DFT results

At the TASK level, interstitial O near the a-HfO2/a-Al2O3 interface (0.9 Å into the amorphous HfO2 from interface 1, bonded to 1 Hf + 1 O at charge +2, bonded to 2 Al + 1 Hf at charge -2) (remark: one site in one model; the glass itself may hold the carrier; includes a wider rearrangement of the stack; not converged with the cell's size; its depth differs with its charge; the same calculation in HSE06 missed its lab check) shows an E_t − E_v (0/-2), a-HfO2 of 0.67 eV. At the HISS level, an O vacancy with 2 Al in place of 2 Hf beside it near the interface of amorphous HfO2 on amorphous SiO2 (1.2 Å into the amorphous HfO2 from interface 1) (remark: one site in one model; a metastable level in HSE06; the glass itself may hold the carrier; a nearby site is lower; a lower state of another sort isn't counted; includes a wider rearrangement of the stack; the same calculation in HSE06 missed its lab check) shows an E_t − E_v (-1/-2), a-HfO2 of 5.41 eV.